First-principles data

Crystal & Space group & Case & Theory & Remark & Result \\
\hline
monoclinic Ti2Ta5W & C2 & - & PBEsol & - & mean density of states in a window of roughly ±0.4 eV centred on EF 1.307 states/eV per atom; G_Hill 62.98 GPa; Hill-averaged Young's modulus 170.2 GPa; Γ-point frequency of the computational cell's topmost phonon branch 232.0 1/cm; mixing enthalpy with respect to Immm TiW3 and Immm TiTa3 -12.67 meV/atom; Poisson's ratio (Voigt–Reuss–Hill average) 0.351 \\
monoclinic Zn2Ga2Sn2Sb5As & C2 & - & r2SCAN & - & mean density of states in a window of roughly ±0.4 eV centred on EF 0.081 states/eV per atom \\
SrInBi2 & C2/m & - & PBEsol & - & mean density of states in a window of roughly ±0.4 eV centred on EF 0.455 states/eV per atom \\
tetragonal W3MoSi8 & P4/mmm & - & r2SCAN & - & mean density of states in a window of roughly ±0.4 eV centred on EF 0.088 states/eV per atom \\
orthorhombic MnNiO2 & Cmmm & on the lattice of MgNiO2 & PBEsol & - & mean density of states in a window of roughly ±0.4 eV centred on EF 0.603 states/eV per atom; spin polarisation near the Fermi level 15.46 %; Γ-point frequency of the computational cell's topmost phonon branch 463.5 1/cm; max. atomic spin moment ms 3.727 μB \\
tetragonal TaRh2Al & P4/mmm & - & r2SCAN & - & mean density of states in a window of roughly ±0.4 eV centred on EF 0.485 states/eV per atom \\
SrCaLa4C2Sn2 & I4/mmm & - & PBEsol & - & mean density of states in a window of roughly ±0.4 eV centred on EF 0.374 states/eV per atom; G_Hill 41.91 GPa; Hill-averaged Young's modulus 101.7 GPa; Γ-point frequency of the computational cell's topmost phonon branch 420.3 1/cm; Poisson's ratio (Voigt–Reuss–Hill average) 0.214; speed of sound (longitudinal, polycrystalline) 4.452 km s⁻¹ \\
orthorhombic Rh3Pd3Zn3InGa2 & Cmm2 & at 4 GPa & PBEsol & - & mean density of states in a window of roughly ±0.4 eV centred on EF 0.336 states/eV per atom \\
trigonal Mn2FeNi9 & P-3m1 & - & PBEsol & - & mean density of states in a window of roughly ±0.4 eV centred on EF 0.937 states/eV per atom; spin polarisation near the Fermi level -3.02 %; G_Hill 109.3 GPa; Hill-averaged Young's modulus 279.3 GPa; C11 383.0 GPa; C12 136.0 GPa \\
orthorhombic CdAu5Ag2 & Immm & - & r2SCAN+SOC & - & mean density of states in a window of roughly ±0.4 eV centred on EF 0.291 states/eV per atom \\
cubic Mo6AlGe & Pm-3 & - & r2SCAN & - & mean density of states in a window of roughly ±0.4 eV centred on EF 0.449 states/eV per atom; Γ-point frequency of the computational cell's topmost phonon branch 351.6 1/cm; mixing enthalpy with respect to Pm-3n Mo3Ge and Pm-3n Mo3Al -14.08 meV/atom \\
monoclinic Y6In2GaP3 & C2/m & -0.5% biaxial strain in the (010) plane & LDA & - & mean density of states in a window of roughly ±0.4 eV centred on EF 0.514 states/eV per atom \\
monoclinic Tl4SiGe3P4 & Cm & - & rMS-RPBEl & - & mean density of states in a window of roughly ±0.4 eV centred on EF 0.051 states/eV per atom \\
orthorhombic MoNiGe & Pnma & - & MS-B86bl & - & mean density of states in a window of roughly ±0.4 eV centred on EF 0.672 states/eV per atom \\
monoclinic Sr2CaFe3Si6 & C2/m & - & PBEsol & - & mean density of states in a window of roughly ±0.4 eV centred on EF 0.682 states/eV per atom \\
Zr2TiVAs2 & Immm & - & SCAN+rVV10 & - & mean density of states in a window of roughly ±0.4 eV centred on EF 0.463 states/eV per atom \\
orthorhombic Y2Ag3Pt3P2 & Fmm2 & - & HSE06 & - & mean density of states in a window of roughly ±0.4 eV centred on EF 0.285 states/eV per atom; Γ-point frequency of the computational cell's topmost phonon branch 378.4 1/cm; mixing enthalpy with respect to P4mm YPt3P and P4mm YAg3P 95.53 meV/atom \\
monoclinic In6BiPt3 & Cm & - & HSE06 & - & mean density of states in a window of roughly ±0.4 eV centred on EF 0.292 states/eV per atom \\
Y6In3PN2 & C2/m & - & HSE06 & - & mean density of states in a window of roughly ±0.4 eV centred on EF 0.354 states/eV per atom \\
monoclinic Ti2RuSi2 & C2/m & - & vdW-DF2 & doubtful: the average over energy may be far from the value at the Fermi level itself, and can even change the other way & mean density of states in a window of roughly ±0.4 eV centred on EF 0.833 states/eV per atom \\
orthorhombic RuIr3 & Fmmm & - & r2SCAN+SOC & - & mean density of states in a window of roughly ±0.4 eV centred on EF 0.886 states/eV per atom \\
ZrPtZnIn & Imm2 & - & WC & - & mean density of states in a window of roughly ±0.4 eV centred on EF 0.372 states/eV per atom \\
orthorhombic Ti2Au2InGa3 & Fmmm & - & HSE06 & - & mean density of states in a window of roughly ±0.4 eV centred on EF 0.402 states/eV per atom; G_Hill 48.17 GPa; Hill-averaged Young's modulus 127.8 GPa; Γ-point frequency of the computational cell's topmost phonon branch 265.5 1/cm; mixing enthalpy with respect to P4/mmm TiAuIn2 and P4/mmm TiAuGa2 29.47 meV/atom; Poisson's ratio (Voigt–Reuss–Hill average) 0.327 \\
tetragonal TaTiSi & I4/mmm & - & PBEsol & doubtful: it relaxed to a cell whose proportions differ from the given one's by over 8% & mean density of states in a window of roughly ±0.4 eV centred on EF 0.609 states/eV per atom \\
VPdPt2 & P4/mmm & - & SCAN & - & mean density of states in a window of roughly ±0.4 eV centred on EF 0.819 states/eV per atom; spin polarisation near the Fermi level 52.28 %; max. atomic spin moment ms 1.524 μB \\
RuO2 & P42/mnm & - & SG4 & - & mean density of states in a window of roughly ±0.4 eV centred on EF 0.686 states/eV per atom \\
tetragonal Au2InSn2Sb & P-4m2 & - & optB88-vdW & - & mean density of states in a window of roughly ±0.4 eV centred on EF 0.427 states/eV per atom \\
orthorhombic BaPt2Au3 & Cmmm & - & r2SCAN+D3(BJ)-ATM & - & mean density of states in a window of roughly ±0.4 eV centred on EF 0.315 states/eV per atom; mixing enthalpy with respect to P6/mmm BaPt5 and P6/mmm BaAu5 -48.05 meV/atom \\
trigonal In2NAs & P3m1 & - & HSE06 & - & mean density of states in a window of roughly ±0.4 eV centred on EF 0.090 states/eV per atom \\
SrCaCuAl & Cm & - & HSE12 & - & mean density of states in a window of roughly ±0.4 eV centred on EF 0.620 states/eV per atom \\
AlB2-type MnB2 & - & +1.12% shear strain between [0001] and [11-20] & PBEsol & - & mean density of states in a window of roughly ±0.4 eV centred on EF 0.271 states/eV per atom; Γ-point frequency of the computational cell's topmost phonon branch 901.6 1/cm; energy difference ΔE with respect to the unstrained lattice 0.446 meV/atom; τ 1.720 GPa \\
triclinic MoV4 & P-1 & - & r2SCAN & - & mean density of states in a window of roughly ±0.4 eV centred on EF 1.289 states/eV per atom \\